First-principles data

DFT-r2SCAN predicts that a Ga atom (bonded to 4 O at 1.80 to 1.91 Å) in amorphous Ga-Zn mixed oxide with a molar Ga-to-Zn ratio of 1:1 (defect-free, melt-quenched sample 8) (remark: such values missed their lab check; a learned potential made the glass) has a ⁷¹Ga quadrupole coupling constant (C_Q) of 17.8 MHz and an EFG asymmetry parameter η of 0.47.
LAK on r2SCAN geometries gives a Ga atom (bonded to 4 O; 3.67 Å from the defect) at interstitial H (charge -1; as a hydroxyl; nearest metals Ga at 2.4 Å, Ga at 2.5 Å, Ga at 2.5 Å, Ga at 2.7 Å and Ga at 2.9 Å) in amorphous Ga-Zn mixed oxide with a molar Ga-to-Zn ratio of 5:1 (remark: such values missed their lab check; a learned potential made the glass; metals trap two of the electrons; includes a lasting rearrangement of the glass) a ⁷¹Ga quadrupole coupling constant (C_Q) of 12.6 MHz.
HSE06 on r2SCAN geometries predicts that a Ga atom (bonded to 5 O; 3.49 Å from the defect) at interstitial H (charge -1; as a hydroxyl; nearest metals In at 2.6 Å, In at 2.8 Å, In at 2.8 Å, In at 2.8 Å and Ga at 2.8 Å) in amorphous In-Ga oxide (In:Ga = 2:1) (remark: such values missed their lab check; a learned potential made the glass; metals trap two of the electrons, and in HSE06 such forms are almost never as stable as charge +1; includes a lasting rearrangement of the glass) has a ⁷¹Ga quadrupole coupling constant (C_Q) of -23.2 MHz.
LAK on r2SCAN geometries predicts that a Ga atom (bonded to 4 O; 3.09 Å from the defect) at an O vacancy holding one H (charge -1; as H on metal; the missing O was bonded to 3 Ga; nearest metals Ga at 1.9 Å, Ga at 2.1 Å, Ga at 2.4 Å, Ga at 2.7 Å and Ga at 3.4 Å) in amorphous In-Ga mixed oxide with a molar In-to-Ga ratio of 1:2 (remark: such values missed their lab check; a learned potential made the glass; it may ionize in a larger cell; metals trap two of the electrons, and in HSE06 such forms are almost never as stable as charge +1) has a ⁷¹Ga quadrupole coupling constant (C_Q) of 21.2 MHz.
DFT-r2SCAN gives a Ga atom (bonded to 4 O at 1.82 to 1.87 Å) (the highest in coupling of 3 such) in amorphous In-Ga mixed oxide with a molar In-to-Ga ratio of 1:5 (defect-free, melt-quenched sample 4) (remark: such values missed their lab check; a learned potential made the glass) a ⁷¹Ga quadrupole coupling constant (C_Q) of 18.8 MHz and an EFG asymmetry parameter η of 0.36.
DFT-r2SCAN predicts that a Ga atom (bonded to 4 O; 3.08 Å from the defect) at an O vacancy holding one H (charge -1; as H on metal; the missing O was bonded to 4 In; nearest metals In at 1.8 Å, In at 1.9 Å, In at 2.1 Å, In at 2.8 Å and Ga at 3.7 Å) in amorphous oxide with a metal composition of In:Ga:Zn = 5:1:3 (remark: such values missed their lab check; a learned potential made the glass; it may ionize in a larger cell; metals trap two of the electrons, and in HSE06 such forms are almost never as stable as charge +1) has a ⁷¹Ga quadrupole coupling constant (C_Q) of -16.5 MHz and an EFG asymmetry parameter η of 0.72.
HSE06 on r2SCAN geometries gives a Ga atom (bonded to 5 O; 2.58 Å from the defect) at an O vacancy holding two H (charge +2; as one H on metal and a hydroxyl; the missing O was bonded to 1 In, 1 Ga and 1 Zn; nearest metals Ga at 2.1 Å, Zn at 2.2 Å, In at 2.7 Å, Ga at 2.8 Å and Zn at 3.1 Å) in amorphous oxide with a metal composition of In:Ga:Zn = 1:4:1 (remark: such values missed their lab check; a learned potential made the glass) a ⁷¹Ga quadrupole coupling constant (C_Q) of 11.7 MHz.
DFT-r2SCAN predicts that a Ga atom (bonded to 3 O and 1 H; to 4 O without the defect; 1.44 Å from the defect) at an O vacancy with one H 2.4 Å away (charge -1; as H on metal; the missing O was bonded to 3 In and 1 Ga; the metals nearest to the vacant site are Ga at 1.4 Å, In at 1.9 Å, In at 2.1 Å, In at 2.5 Å and Ga at 3.4 Å) in amorphous InGaZnO4 (remark: such values missed their lab check; a learned potential made the glass; it may ionize in a larger cell; metals trap two of the electrons, and in HSE06 such forms are almost never as stable as charge +1) has a ⁷¹Ga quadrupole coupling constant (C_Q) of 8.4 MHz and an EFG asymmetry parameter η of 0.85.
DFT-r2SCAN predicts that a Ga atom (bonded to 4 O at 1.76 to 2.14 Å) in Ga₂O₃ with an amorphous structure (defect-free, melt-quenched sample 5) (remark: such values missed their lab check; a learned potential made the glass) has a ⁷¹Ga quadrupole coupling constant (C_Q) of 39.5 MHz and an EFG asymmetry parameter η of 0.65.
DFT-r2SCAN gives a Ga atom (bonded to 5 O; 3.50 Å from the defect) at interstitial H (charge -1; as a hydroxyl; nearest metals Ga at 2.4 Å, Ga at 2.5 Å, In at 3.1 Å, Ga at 3.3 Å and Ga at 3.3 Å) in amorphous oxide with a metal composition of In:Ga:Zn = 1:2:1 (remark: such values missed their lab check; a learned potential made the glass; metals trap two of the electrons, and in HSE06 such forms are almost never as stable as charge +1; includes a lasting rearrangement of the glass) a ⁷¹Ga quadrupole coupling constant (C_Q) of -8.7 MHz and an EFG asymmetry parameter η of 0.59.
HSE06 on r2SCAN geometries gives a Ga atom (bonded to 4 O at 1.82 to 1.88 Å) in amorphous In-Ga-Zn oxide (In:Ga:Zn = 10:1:1) (defect-free, quenched sample 6) (remark: such values missed their lab check; a learned potential made the glass) a ⁷¹Ga quadrupole coupling constant (C_Q) of 12.4 MHz.
DFT-r2SCAN predicts that a Ga atom (bonded to 4 O at 1.83 to 1.87 Å) (the higher in coupling of 2 such) in amorphous Ga-Zn mixed oxide with a molar Ga-to-Zn ratio of 2:1 (defect-free, melt-quenched sample 5) (remark: such values missed their lab check; a learned potential made the glass) has a ⁷¹Ga quadrupole coupling constant (C_Q) of 14.1 MHz and an EFG asymmetry parameter η of 0.47.
HSE06 on r2SCAN geometries gives a Ga atom (bonded to 4 O at 1.82 to 1.88 Å) in amorphous oxide with a metal composition of In:Ga:Zn = 3:1:1 (defect-free, melt-quenched sample 6) (remark: such values missed their lab check; a learned potential made the glass) a ⁷¹Ga quadrupole coupling constant (C_Q) of -11.3 MHz.
DFT-r2SCAN gives a Ga atom (bonded to 4 O at 1.81 to 1.91 Å) in amorphous oxide with a metal composition of In:Ga:Zn = 3:2:1 (defect-free, melt-quenched sample 8) (remark: such values missed their lab check; a learned potential made the glass) a ⁷¹Ga quadrupole coupling constant (C_Q) of 21.5 MHz and an EFG asymmetry parameter η of 0.88.
LAK on r2SCAN geometries gives a Ga atom (bonded to 4 O; 2.89 Å from the defect) at interstitial H (charge -1; as H on metal; nearest metals Zn at 1.6 Å, Zn at 1.9 Å, Zn at 2.7 Å, Ga at 2.9 Å and Zn at 3.3 Å) in amorphous oxide with a metal composition of In:Ga:Zn = 1:3:6 (remark: such values missed their lab check; a learned potential made the glass; usually not the lowest form at this charge; includes a lasting rearrangement of the glass) a ⁷¹Ga quadrupole coupling constant (C_Q) of 16.6 MHz.
DFT-r2SCAN predicts that a Ga atom (bonded to 4 O; 2.67 Å from the defect) at an O vacancy with one H 2.6 Å away (charge -1; as H on metal; the missing O was bonded to 2 In and 1 Ga; the metals nearest to the vacant site are Ga at 1.6 Å, In at 1.9 Å, In at 2.0 Å, Ga at 3.6 Å and In at 3.7 Å) in amorphous In-Ga mixed oxide with a molar In-to-Ga ratio of 1:1 (remark: such values missed their lab check; a learned potential made the glass; metals trap two of the electrons, and in HSE06 such forms are almost never as stable as charge +1) has a ⁷¹Ga quadrupole coupling constant (C_Q) of -22.0 MHz and an EFG asymmetry parameter η of 0.22.